DFT results

K$_3$YI$_6$ in #148; r2SCAN+rVV10; ⟨V$_{Bader}$⟩(K): 23.0 Å³; ⟨V$_{Bader}$⟩(Y): 15.8 Å³; ⟨V$_{Bader}$⟩(I): 57.5 Å³
Y3ZrS6 in R-3; HSE06; computed E$_g$^dir: 0.63 eV